wurtzite GaN with Mg on 8.33% of the cation sites and Si on 8.33% of the cation sites, (0001) film at -2% biaxial strain, one quasi-random Ga40Mg4Si4N48 cell | GGA-PBEsol (remark: not checked against measurements) | static relative permittivity εr normal to c at constant strain: 9.61 | static dielectric constant along c at fixed strain: 11.00